According to PBEsol, calcium lanthanum sulfide in I-42d (+1% biaxial strain parallel to (001)) has an out-of-plane strain normal to (001) of -0.654 %.

According to r2SCAN+rVV10, ordered Sn0.375Si0.625 in Cm has a N(E) within ~0.2 eV of EF of 0.115 states/eV per atom.

At the PBEsol+D3(BJ) level, InPS4 in I-4 (pressure: 2 GPa) shows an electron band mass of 0.37 m_0.

According to PBEsol, RuCuAl2 in Amm2 (-2% biaxial strain parallel to (001)) has a unit cell dimension a of 2.967 Å, a unit cell dimension b of 5.834 Å, a c lattice constant of 17.88 Å, a density of 7.036 g cm⁻³, an average distance from each atom to its closest neighbor of 2.535 Å and a smallest first-neighbour distance of copper of 2.562 Å.

According to PBE, CuPt-ordered In0.5Ga0.5P has an atomic volume of 23.6 Å3/atom.

At the PBE+D3(BJ) level, ZrPtS2Se2 in P2/m (remark: doubtful) shows an electron band mass of 0.47 m_0.

According to PBEsol, a two-dimensional crystal of ordered AsSbSe1.5Te1.5 (remark: doubtful) has an ionization potential (IP) of 5.09 eV.

At the MACE-MPA-0 (machine-learned potential) level, YAgOTe in P3m1 (remark: doubtful: it relaxed to a cell whose proportions differ from the given one's by over 8%) shows a c44 of 8.37 GPa, an isotropic Poisson ratio (VRH) of 0.415, a longitudinal sound velocity vl (polycrystalline) of 3.402 km/s, a polycrystalline shear wave velocity of 1.299 km/s and a Debye temperature ΘD from the average sound velocity of 153.2 K.